Calculated properties

formula, space group, functional, result
SrMgLa2O5, Immm, MACE-MPA-0 (machine-learned potential), Voigt–Reuss–Hill shear modulus 40.63 GPa; Hill-averaged Young's modulus 108.2 GPa; isotropic Poisson ratio (VRH) 0.332; isotropic aggregate VP 5.352 km/s; transverse acoustic velocity vT in polycrystalline form 2.686 km/s; Debye temperature (elastic) 360.6 K
V2MoSn, Ama2, SevenNet-0 (machine-learned potential), Voigt–Reuss–Hill shear modulus 54.32 GPa; Hill-averaged Young's modulus 148.0 GPa; isotropic Poisson ratio (VRH) 0.362; isotropic aggregate VP 5.497 km/s; transverse acoustic velocity vT in polycrystalline form 2.554 km/s; Debye temperature (elastic) 341.4 K
lanthanum hafnium oxide, C2/m, r2SCAN meta-GGA, Voigt–Reuss–Hill shear modulus 25.02 GPa; Hill-averaged Young's modulus 69.73 GPa; isotropic Poisson ratio (VRH) 0.393; isotropic aggregate VP 4.759 km/s; transverse acoustic velocity vT in polycrystalline form 1.996 km/s
Ru3PtNi2, Cmmm, SevenNet-0 (machine-learned potential), Voigt–Reuss–Hill shear modulus 42.47 GPa; Hill-averaged Young's modulus 120.1 GPa; isotropic Poisson ratio (VRH) 0.414; isotropic aggregate VP 4.736 km/s; transverse acoustic velocity vT in polycrystalline form 1.818 km/s; Debye temperature (elastic) 259.3 K